At the rVV10 level, C7H9NO2Se in P1, No. 1 (-1.2% strain applied along the [001] axis) shows a calculated band gap of 3.79 eV.
At the HSE06 hybrid DFT level, Sn2Ge5Se3Te4 in Cm, No. 8 shows a calculated band gap of 0.17 eV.
According to HSE06 hybrid DFT, MgCd2Hg2Se5 in I-4m2 (+1.6% biaxial strain in the (001) plane) has a calculated band gap of 0.97 eV.
At the HSE06 hybrid DFT level, In2SnS in Pmn21 shows a calculated band gap of 0.00 eV.
According to r2SCAN meta-GGA, Sr2Pt4SnGeSi2 in P-4m2 (at 16 GPa) has a calculated band gap of 0.00 eV.
According to HSE06 hybrid DFT, CoAuAg4Sn6 in P-3m1 has a calculated band gap of 0.00 eV.
At the HSE06 hybrid DFT level, Ru3RhAl4 in Cmmm, No. 65 shows a calculated band gap of 0.00 eV.
According to TASK, C6H6O7 in P212121, No. 19 (under 0.5 GPa) has a calculated band gap of 5.41 eV.
At the DFT-LDA level, C52H32N6 in P-1, No. 2 shows a calculated band gap of 1.37 eV.
At the DFT (PBEsol) level, Pd2Te in P63/mmc, No. 194 shows a calculated band gap of 0.00 eV.
At the RS-DDH level, KLaI4 in P4/mmm, No. 123 shows a calculated band gap of 3.47 eV.
At the PBEsol+DMFT level, FeCo2Pt in P4/mmm, No. 123 shows a calculated band gap of 0.00 eV.